Simulation summary

La$_{3}$AuS$_{6}$ (#2) / HSE06 / calculated band gap E$_{g}$ 1.7 eV